{"compound": "CaHf2SnS6", "space_group": "#26", "method": "r²SCAN+rVV10", "bulk modulus [GPa]": 41}
{"compound": "Ta16S31", "space_group": "#160", "method": "r2SCAN", "largest atomic moment [μB]": 0.21, "magnetisation [T]": 0.00, "size of the spin polarisation at Fermi level [%]": 0.00, "lead of parallel spins over the best other order [meV per magnetic atom]": -6}
{"compound": "LiHg33Ga3Se36", "space_group": "#157", "method": "r²SCAN+rVV10", "formation energy [eV/atom]": -0.26}
{"compound": "ScZrCu2As3", "space_group": "P63mc", "method": "r2SCAN", "formation energy [eV/atom]": -0.85}
{"compound": "NaCu5S3", "space_group": "P6322", "system": "element: Cu, temperature: 600, vacancies: 0", "method": "PET-MAD corrected by r²SCAN, by classical dynamics", "activation energy of Cu's diffusion in the perfect crystal, in dynamics under a potential corrected by DFT [eV]": 0.99}
{"compound": "YZr2", "space_group": "#191", "method": "r2SCAN", "magnetic moment [μB/atom]": 0.00}
{"compound": "BaPdCl6", "space_group": "#148", "method": "r2SCAN", "formation energy [eV/atom]": -1.44}
{"compound": "Mg9PtSi10P20", "space_group": "I-4", "method": "G0W0 with spin-orbit coupling", "computed band gap [eV]": 1.29}
{"compound": "LaZnAsO", "space_group": "#186", "method": "r2SCAN", "magnetic moment [μB/atom]": 0.00}
{"compound": "CoSn8", "space_group": "#189", "system": "face: (0 0 1)", "method": "a learned potential, on slabs that it relaxed and DFT didn't", "mean surface energy of the equilibrium shape, from slabs that a learned potential relaxed and DFT didn't [J/m²]": 0.56, "share of the equilibrium shape on its main form of face, from slabs that a learned potential relaxed and DFT didn't [%]": 47, "flatness of the equilibrium shape, from slabs that a learned potential relaxed and DFT didn't": 1, "elongation of the equilibrium shape, from slabs that a learned potential relaxed and DFT didn't": 1.48, "sphericity of the equilibrium shape, from slabs that a learned potential relaxed and DFT didn't": 0.94, "share of the equilibrium shape on {001}, from slabs that a learned potential relaxed and DFT didn't [%]": 4}
{"compound": "Cs2RbMg3F9", "space_group": "#166", "method": "r²SCAN+rVV10", "magnetic moment [μB/atom]": 0.00}
{"compound": "Ba3RuO5", "space_group": "P4/mmm", "method": "r2SCAN", "density [g/cm³]": 6.57, "energy above competing phases [meV/atom]": 0, "cohesive energy [eV/atom]": 5.36, "states at Fermi level [per eV per atom]": 0.18}
{"compound": "Hf2PdN", "space_group": "#129", "method": "r2SCAN", "magnetic moment [μB/atom]": 0.00}
{"compound": "NaAlS2", "space_group": "#166", "method": "r²SCAN+rVV10", "formation energy [eV/atom]": -1.40}
{"compound": "KZr3O2N2(0001) slab", "space_group": "#194", "method": "r2SCAN", "surface energy [J/m2]": 0.30}
{"compound": "Sr4Cu(PO4)3", "space_group": "I-42d", "method": "HSE06", "computed band gap [eV]": 4.40}